Simulation summary

r2SCAN+rVV10 gives zinc blende GaN with Li on 8.33% of the cation sites and Zr on 16.7% of the cation sites (stress-free, one quasi-random Ga36Zr8Li4N48 cell) an effective coordination number (ECN) of N of 3.9 and an average length of bonds to N of 1.976 Å. r2SCAN+rVV10 predicts that tetragonal P42/nmc ZrO2 co-doped with V on 3.12% of cation sites and N on 1.56% of anion sites (zero stress, one Zr31VO63N special quasirandom structure (SQS)) has an effective coordination number (ECN) of N of 1.0 and an average length of bonds to N of 1.698 Å. r2SCAN+rVV10 predicts that ZB AlN containing 4.17% indium and 4.17% yttrium (cation basis) (zero stress, one Al44In2Y2N48 special quasirandom structure (SQS)) has an effective coordination number (ECN) of N of 3.9 and an average length of bonds to N of 1.906 Å. r2SCAN+rVV10 predicts that layered hexagonal (held flat) AlN with Mg on 25% of the cation sites and Hf on 25% of the cation sites, with the dopants filling whole columns along c (Al24Mg12Hf12N48 cell at its equilibrium lattice parameters) has an effective coordination number (ECN) of N of 4.4 and an average length of bonds to N of 2.025 Å. r2SCAN+rVV10 gives rock salt AlN with Li on 4.17% of the cation sites and Si on 8.33% of the cation sites (stress-free, one quasi-random Al42Si4Li2N48 cell) an effective coordination number (ECN) of N of 5.8 and an average length of bonds to N of 2.004 Å. r2SCAN+rVV10 gives rs-AlN with 16.7 cation% In and 16.7 cation% Y (zero stress, one Al32In8Y8N48 special quasirandom structure (SQS)) an effective coordination number (ECN) of N of 5.0 and an average length of bonds to N of 2.098 Å. r2SCAN+rVV10 predicts that layered hexagonal AlN co-doped with 16.7 cat% Ca and 16.7 cat% Si, held flat (lattice-matched in plane to wurtzite (0001), biaxially strained by 0%, one SQS supercell (Al32Ca8Si8N48)) has an effective coordination number (ECN) of N of 3.1 and an average length of bonds to N of 1.816 Å. r2SCAN+rVV10 predicts that ZB AlN containing 12.5% calcium and 12.5% tin (cation basis) (zero stress, one Al36Ca6Sn6N48 special quasirandom structure (SQS)) has an effective coordination number (ECN) of N of 3.6 and an average length of bonds to N of 1.931 Å.